First-principles data

compound  symmetry  case  functional  remark  substitution energy [eV]
ε-In₂S₃  -  iron atom occupying an indium lattice site, 1 in every 16 substituted  r²SCAN  doubtful: two programs disagree under PBEsol  1.2
rhombohedral Mg₂RuGa₃  R3̄m  aluminum atom occupying a gallium lattice site, 1 in every 12 substituted  r²SCAN  -  -0.1
Ti3Cr3CN5  P3m1  P substituting for N (site 1 of 5), 1 in 20  PBEsol  not the ground state  4.4
tetragonal LaRuFeSi₂  I4̄m2  zirconium atom occupying a lanthanum lattice site, 1 in every 5 substituted  SevenNet-0 (machine-learned potential)  -  0.5
tetragonal InGaAsSb  P4̄m2  tin atom occupying an arsenic lattice site (next to 4 Ga), 1 in every 8 substituted  r²SCAN+D3(BJ)-ATM  -  1.0
rhombohedral V₃Mn₄Si  R3̄m  tungsten atom occupying a vanadium lattice site (8-fold site), 1 in every 12 substituted  SOGGA  doubtful: it includes the strain energy of another functional's geometry  0.6
Co9AgCu2  C2/m  Mn substituting for Cu, 1 in 8  PBEsol  -  -0.1
Cs3As  P63cm  S substituting for As, 1 in 6  r²SCAN+rVV10  -  -1.5
orthorhombic Ca₂AgZn₃Sn₄  C222  bismuth atom occupying a tin lattice site (site 3 of 3), 1 in every 12 substituted  LDA  doubtful: it includes the strain energy of another functional's geometry  0.2
1T-SiTe2  P-3m1  I substituting for Te, 1 in 36  rev-vdW-DF2  doubtful: it includes the strain energy of another functional's geometry  -0.8
orthorhombic CsUCuS₃  Cmcm  nitrogen atom occupying a sulfur lattice site (6-fold site), 1 in every 18 substituted  PBEsol  doubtful  0.8
tetragonal BaZn₂GeSi  I4mm  lanthanum atom occupying a barium lattice site, 1 in every 5 substituted  PBEsol  -  -0.2
monoclinic Ag₂CO₃  -  platinum atom occupying a silver lattice site, 1 in every 12 substituted  PBEsol  -  1.2
tetragonal TaP  I4₁md  molybdenum atom occupying a tantalum lattice site, 1 in every 18 substituted  r²SCAN  -  0.8
tetragonal Sr₂Pd₄Zn₃Al  P4̄m2  thallium atom occupying an aluminum lattice site, 1 in every 4 substituted  r²SCAN  -  0.8
tetragonal AgIn₅S₄Se₄  P4̄2m  phosphorus atom occupying a selenium lattice site, 1 in every 8 substituted  PBEsol  -  1.5
cubic Sc₆Al₂CO  Fm3̄m  gallium atom occupying an aluminum lattice site, 1 in every 8 substituted  r²SCAN  -  -0.4
monoclinic Mo₂VReS₈  Cm  antimony atom occupying a sulfur lattice site (site 6 of 8), 1 in every 16 substituted  PET-OMat-S (machine-learned potential)  doubtful: it includes the strain energy of another functional's geometry  0.7
Cu4Ga3AlO8  P2/m  Ag substituting for Cu (site 1 of 2), 1 in 8  PET-OMat-S (machine-learned potential)  -  0.5
orthorhombic Ti₃Nb₁₃  Amm2  molybdenum atom occupying a titanium lattice site (next to 12 Nb and 2 Ti), 1 in every 6 substituted  HSE06  doubtful: it includes the strain energy of another functional's geometry  -0.5
tetragonal Ta₄VC₅  I4/mmm  oxygen atom occupying a carbon lattice site (next to 6 Ta), 1 in every 25 substituted  HSE06  doubtful: it includes the strain energy of another functional's geometry  -2.5
tetragonal YRh₅SnP₂  P4/mmm  silicon atom occupying a tin lattice site, 1 in every 4 substituted  SG4  doubtful: it includes the strain energy of another functional's geometry  0.3
In₃Ga₃SSe₅  -  germanium atom occupying a gallium lattice site (next to 1 In, 2 S and 1 Se) in a sheet, 1 in every 9 substituted  PET-OMat-S (machine-learned potential)  -  1.1
B1 TaC  -  arsenic atom occupying a tantalum lattice site, 1 in every 27 substituted  HSE06  -  5.2